* Ba6SiGeO10 in I-42m: SCAN (remark: doubtful: it includes the strain energy of another functional's geometry) energy of mixing from Ba3GeO5 and Ba3SiO5 in the I4/mcm structure 2.740 meV/atom